- orthorhombic NiAgC4N4 (space group Cmcm): r²SCAN+rVV10 (remark: doubtful) conduction-band effective mass 1.24 m_0
- Sn3Ge2C (space group I-4m2): OFR2 average DOS within approximately ±0.2 eV of the Fermi level 0.135 states/eV per atom
- rhombohedral SrAu2Cd (space group R-3m): DFT (PBEsol) (remark: without LO-TO splitting) top zone-centre optical mode 150 cm⁻¹
- trigonal CdTiSeO6 (space group P312): MACE-MPA-0 (machine-learned potential) lowest optical-branch frequency at the BZ center (negative for an imaginary mode) 105.2 cm⁻¹
- orthorhombic BeZnTe2 (space group Pmn21), uniaxially strained by +1.2% along [001]: DFT (PBEsol) atomic volume 24.9 Å^3/atom
- CuIn3As2Se2 (space group P-4m2): r2SCAN meta-GGA (remark: without LO-TO splitting) top zone-centre optical mode 227 cm⁻¹
- Ca2PdPtGa4Sn2 (space group Amm2): PET-OMat-S (machine-learned potential) polycrystalline shear wave velocity 1.820 km s⁻¹, Debye temperature ΘD from the average sound velocity 217.4 K
- tetragonal Ti5In (space group P4/mmm): DFT (PBEsol) (remark: without LO-TO splitting) top zone-centre optical mode 257 cm⁻¹
- trigonal Ta4VC2N3 (space group P3m1): vdW-DF atomic volume 11.1 Å^3/atom
- orthorhombic HfTi2AlC4 (space group Pmmm): DFT (PBEsol) lowest optical-branch frequency at the BZ center (negative for an imaginary mode) 188.2 cm⁻¹, electron-phonon coupling constant λ 0.395, electronic mean free path ℓ at 300 K 7.053 nm
- orthorhombic Cd4S2SeTe (space group Amm2): vdW-DF-C09 atomic volume 27.6 Å^3/atom
- monoclinic ordered PtSi0.25Ge0.75 (space group Cm): r2SCAN meta-GGA density 12.45 g/cm^3, mean NN distance 2.425 Å, lattice parameter a 13.13 Å, lattice parameter b 3.853 Å, lattice parameter c 5.526 Å, lattice angle β of the conventional cell 101.6 deg